DFT results

| crystal | case | theory | remark | C_Q(¹⁷O) [MHz] |
|---|---|---|---|---|
| amorphous InGaZnO4 quenched at 3 K/ps | O atom (bonded to 2 In, 1 Ga and 1 Zn; to 1 In, 1 Ga and 1 Zn without the defect; 2.49 Å from the defect) at interstitial H (charge -1; as H on metal; nearest metals Ga at 1.6 Å, Zn at 2.0 Å, Zn at 2.4 Å, Ga at 3.1 Å and Zn at 3.1 Å) | HSE06 on r²SCAN geometries | such values missed their lab check; a learned potential made the glass; usually not the lowest form at this charge | 1.83 |